| Compound | Symmetry | Case | Functional | M$_{tot}$(host cell + one Cd atom) − M$_{tot}$(host cell) [Bohr magnetons] |
|---|---|---|---|---|
| Zr$_4$N$_5$ | C2/m | Cd in an interstitial position (Cd$_{i}$) | r2SCAN meta-GGA | 0.00 |